DFT results

At the r²SCAN level, the (110) surface of Bi2Ti2O7 (bismuth pyrotitanate) (No. 9) shows a surface energy γ of 0.85 J m-2.
According to r²SCAN, Hf3S4 (No. 38) has a volume of 19.2 Å^3/atom.